DFT results

According to r²SCAN+rVV10, the (100) facet of paramontroseite VO2 (slab thickness = 18.5 Å) has a calculated band gap of 0.00 eV. When bulk VO2 (phase not stated) is measured, the band gap is 0.67 eV (semiconducting state, below transition). According to rVV10, ScSbSe3 (R3m, rhombohedral) has a calculated band gap of 0.81 eV. At the HSE12 level, a (11-20) thin film of ScCu4P2 (~8 Å thick, indexed on the ordered crystal's axes) shows a calculated band gap of 0.00 eV. According to HISS, the (001) facet of CrAsTe (P2_13, cubic) (slab thickness = 12.5 Å) has a calculated band gap of 0.92 eV. At the HSE12s+SOC level, a two-dimensional structure of TaMoSe4 (Cm, monoclinic) (2 ML) shows a calculated band gap of 0.18 eV. At the r2SCAN level, the (101) surface of Ti5GaSb2 (I4/mcm) (4.6 Å film) shows a calculated band gap of 0.00 eV. At the LDA level, the (001) surface of CsKO (C2/m) (13.5 Å film) shows a calculated band gap of 0.43 eV. At the r2SCAN level, the (11-20) facet of HgGa4Sb4Te (R3m, rhombohedral) (slab thickness = 6.5 Å) shows a calculated band gap of 0.43 eV.